When amorphous Ge–Te–Se (26 at.% Ge, 24 at.% Te and 50 at.% Se) is calculated with r2SCAN+rVV10 (remark: a learned potential made the glass; this method failed its lab check; its conductivities tend to be low), the k<sub>AF</sub> (T = 600 K) is 0.134 W/(m·K).
We ran r2SCAN+rVV10 on amorphous In40Zn37Zr23 oxide (remark: a learned potential made the glass; this method failed its lab check; its conductivities tend to be low) and found that its k<sub>AF</sub> (T = 100 K) is 0.457 W/(m·K), its k<sub>AF</sub> (T = 150 K) is 0.608 W/(m·K), its k<sub>AF</sub> (T = 200 K) is 0.710 W/(m·K), its k<sub>AF</sub> (T = 250 K) is 0.780 W/(m·K), its k<sub>AF</sub> (T = 400 K) is 0.885 W/(m·K) and its k<sub>AF</sub> (T = 500 K) is 0.916 W/(m·K).
When amorphous Ag–Ge–Si–S (20 at.% Ag, 19 at.% Ge, 11 at.% Si and 50 at.% S) is calculated with r2SCAN+rVV10 (remark: a learned potential made the glass; this method failed its lab check; its conductivities tend to be low), the k<sub>AF</sub> (T = 600 K) is 0.238 W/(m·K).
We ran r2SCAN+rVV10 on amorphous Si62Ca38 oxynitride with 18% N (remark: a learned potential made the glass; this method failed its lab check; its conductivities tend to be low) and found that its k<sub>AF</sub> (T = 100 K) is 0.462 W/(m·K), its k<sub>AF</sub> (T = 150 K) is 0.641 W/(m·K), its k<sub>AF</sub> (T = 200 K) is 0.760 W/(m·K), its k<sub>AF</sub> (T = 250 K) is 0.843 W/(m·K), its k<sub>AF</sub> (T = 400 K) is 0.983 W/(m·K) and its k<sub>AF</sub> (T = 500 K) is 1.03 W/(m·K).
We ran r2SCAN+rVV10 on amorphous Si-Zr-O-N (cation ratio Si:Zr = 93:7, N/(N+O) = 0.62) (remark: a learned potential made the glass; this method failed its lab check; its conductivities tend to be low) and found that its k<sub>AF</sub> (T = 600 K) is 1.45 W/(m·K).
We ran r2SCAN+rVV10 on amorphous SiAlYBO<sub>x</sub> (Si:Al:Y:B = 65:13:13:9) (remark: a learned potential made the glass; this method failed its lab check; its conductivities tend to be low) and found that its k<sub>AF</sub> (T = 600 K) is 0.979 W/(m·K).
When amorphous Ge–As–Te (50 at.% Ge, 12 at.% As and 38 at.% Te) is calculated with r2SCAN+rVV10 (remark: a learned potential made the glass; this method failed its lab check; its conductivities tend to be low), the k<sub>AF</sub> (T = 600 K) is 0.181 W/(m·K).
We ran r2SCAN+rVV10 on amorphous In–Ge–Te (12 at.% In, 17 at.% Ge and 71 at.% Te) (remark: a learned potential made the glass; this method failed its lab check; its conductivities tend to be low) and found that its k<sub>AF</sub> (T = 600 K) is 0.133 W/(m·K).
We ran r2SCAN+rVV10 on amorphous TiTaNbO<sub>x</sub> (Ti:Ta:Nb = 60:21:19) (remark: a learned potential made the glass; this method failed its lab check; its conductivities tend to be low) and found that its k<sub>AF</sub> (T = 600 K) is 1.16 W/(m·K).
When amorphous hafnium barium oxide (Ba/(Hf+Ba) = 0.11) is calculated with r2SCAN+rVV10 (remark: a learned potential made the glass; this method failed its lab check; its conductivities tend to be low), the k<sub>AF</sub> (T = 600 K) is 0.870 W/(m·K).
When amorphous SiLaO<sub>x</sub> (Si:La = 62:38) is calculated with r2SCAN+rVV10 (remark: a learned potential made the glass; this method failed its lab check; its conductivities tend to be low), the k<sub>AF</sub> (T = 600 K) is 0.739 W/(m·K).
When amorphous SiBZrO<sub>x</sub> (Si:B:Zr = 53:36:11) is calculated with r2SCAN+rVV10 (remark: a learned potential made the glass; the cells have voids; this method failed its lab check; its conductivities tend to be low), the k<sub>AF</sub> (T = 100 K) is 0.377 W/(m·K), the k<sub>AF</sub> (T = 150 K) is 0.506 W/(m·K), the k<sub>AF</sub> (T = 200 K) is 0.597 W/(m·K), the k<sub>AF</sub> (T = 250 K) is 0.665 W/(m·K), the k<sub>AF</sub> (T = 400 K) is 0.792 W/(m·K) and the k<sub>AF</sub> (T = 500 K) is 0.842 W/(m·K).